Within r2SCAN meta-GGA, AuAgRhY (#47) is found to have a mean ε2 over 800–2500 nm (interband only, no Drude term) of 29.
C$_{12}$H$_{10}$O$_{16}$Tb$_{2}$ (#2) was studied in HSE06 hybrid DFT (remark: 4f levels left out), where its theoretical band gap equals 4.71 eV.
Co$_{7}$Ca$_{2}$ (#166) was studied in r2SCAN meta-GGA, where its mean Ca Bader volume equals 12.5 Å³ and its mean Co Bader volume equals 15.2 Å³.
ScNiSb2 (P4/nmm) was studied in r2SCAN meta-GGA, where its theoretical band gap equals 0.00 eV.